Task: estimate the optB88-vdW//rev-vdW-DF2 result for CH2CHCH adsorbed on Rh(211) (remark: the same calculation in rev-vdW-DF2 missed its lab check).
Answer: formation energy (against CH4(g) and H2(g)) 2.13 eV

Q: What does RPBE//rev-vdW-DF2 give for CH2C(O)CHCC(ads) on Ru(10-11) (remark: the same calculation in rev-vdW-DF2 missed its lab check)?
A: The formation energy (against CH4(g), H2O(g) and H2(g)) is 6.50 eV.

Q: What does rev-vdW-DF2 give for CCHCHCCCH2CC(ads) on Ir(211) (remark: this method missed its lab check)?
A: The formation energy (against CH4(g) and H2(g)) is 8.01 eV.

Q: What does optB88-vdW//rev-vdW-DF2 give for Mo(cyclo[CCHCHCHCHCH])(C6H6) adsorbed on Si-terminated Mo5Si3(110) (remark: the same calculation in rev-vdW-DF2 missed its lab check)?
A: The formation energy (against Mo(s), CH4(g) and H2(g)) is 11.52 eV.

Q: What does r²SCAN give for interstitial H atom in the vicinity of the a-HfO2/a-InGaZn4O7 interface (1.1 Å into the amorphous HfO2 from interface 1, bonded to 1 O at charge +1, bonded to 1 Hf + 1 Zn at charge -1, Fermi level at the VBM of amorphous InGaZn4O7, against H2 molecules) (remark: one site in one model; its depth differs with its charge; not checked against measurements)?
A: The formation energy (charge -1) is 2.68 eV.

Task: estimate the HSE06 (relaxed in HSE06) result for F_i in a-In-Ga-Zn-O (In:Ga:Zn = 1:1:2) (at a site where it rests at charge -1 as a fluoride ion, with F bonded to Zn at 2.00 Å, Ga at 2.10 Å, Zn at 2.14 Å, Fermi level at the conduction band minimum, against ½F2) (remark: a learned potential made the glass; not checked against measurements; one site in one model; includes a lasting rearrangement of the glass).
Answer: formation energy (charge -1) -2.83 eV

Q: What does RPBE//rev-vdW-DF2 give for adsorbed HCOO on Mo(110) (cyclopentadienyl precoverage 2.3 nm⁻²) (1.75 nm² cell) (remark: the same calculation in rev-vdW-DF2 missed its lab check on clean surfaces)?
A: The formation energy (against H2O(g), CH4(g) and H2(g)) is 1.16 eV.

Q: What does optB88-vdW//rev-vdW-DF2 give for Ti(CH3)Cp adsorbed on Al-terminated Al3Ti(110) (remark: the same calculation in rev-vdW-DF2 missed its lab check)?
A: The formation energy (against Ti(s), CH4(g) and H2(g)) is 4.57 eV.

Q: What does HISS give for interstitial chlorine in amorphous indium zinc oxide (In:Zn = 5:1) (at a site where it rests at charge -1 as a chloride ion, with Cl bonded to In at 2.56 Å, In at 2.76 Å, In at 2.94 Å, Fermi level at the conduction band minimum, against ½Cl2) (remark: a learned potential made the glass; not checked against measurements; one site in one model)?
A: The formation energy (charge -1) is -1.10 eV.

Q: What does HSE06 (relaxed in HSE06) give for F on O's site in amorphous InGaZnO4 (at an O site originally bonded to Zn at 1.91 Å, In at 2.16 Å, In at 2.16 Å, In at 2.29 Å, Fermi level at the conduction band minimum, against ½F2 and ½O2) (remark: a learned potential made the glass; not checked against measurements; one site in one model)?
A: The formation energy (charge +1) is -0.71 eV.

Task: estimate the HSE06 result for substitutional N at the O site in a-InGaZnO with In:Ga:Zn = 2:2:1 (at an O site originally bonded to Ga at 1.83 Å, Ga at 1.87 Å, In at 2.19 Å, Fermi level at the conduction band minimum, against ½N2 and ½O2) (remark: a learned potential made the glass; not checked against measurements, and a related check on crystals missed; a single hole may be bound too weakly; one site in one model).
Answer: formation energy (charge 0) 5.06 eV

Q: What does RPBE//rev-vdW-DF2 give for Al(CH3)Cp adsorbed on Al/Sc-terminated Al3Sc(111) (remark: the same calculation in rev-vdW-DF2 missed its lab check)?
A: The formation energy (against Al(s), CH4(g) and H2(g)) is 7.05 eV.

Q: What does HISS give for the N_O defect in a-In-Ga-O (In/Ga = 3/1) (at an O site originally bonded to Ga at 1.85 Å, In at 2.17 Å, In at 2.31 Å, In at 2.32 Å, Fermi level at the conduction band minimum, against ½N2 and ½O2) (remark: a learned potential made the glass; not checked against measurements, and a related check on crystals missed; a single hole may be bound too weakly; one site in one model; includes a lasting rearrangement of the glass)?
A: The formation energy (charge 0) is 4.51 eV.

Task: estimate the rev-vdW-DF2 result for cyclo[CH(SiI)CHCHCHCH] adsorbed on Si-terminated IrSi(011) (axes b < a < c) (remark: this method missed its lab check).
Answer: formation energy (against HI(g), SiH4(g), CH4(g) and H2(g)) 2.44 eV

Q: What does optB88-vdW//rev-vdW-DF2 give for SiH3SiH2 on the Si/Ti-terminated C54 TiSi2(131) surface (a < b < c setting) (remark: the same calculation in rev-vdW-DF2 missed its lab check; an adsorbate has partly split)?
A: The formation energy (against SiH4(g) and H2(g)) is -1.69 eV.

Task: estimate the rev-vdW-DF2 result for Ta(NH2)Cl3(ads) on nitrogen-terminated ε-TaN(10-11) (remark: this method missed its lab check; some starts fell apart, so it may be short-lived).
Answer: formation energy (against Ta(s), HCl(g), NH3(g) and H2(g)) -7.11 eV